Formula  Case  Functional  Remark  ¹³C Fermi contact term a [MHz]  ¹³C anisotropic hyperfine parameter b (A∥ = a + 2b) [MHz]
4H-SiC  Pt interstitial, 4H polytype, charge +1, spin 1/2, about C1 symmetry, nucleus: C with 4 Si at 1.84 to 2.04 Å and 1 Pt at 2.18 Å, 3.38 Å from the atom with the most spin  r²SCAN on HSE06 geometries  in a test radical the isotropic part was over 25% off the all-electron value  5.95  5.52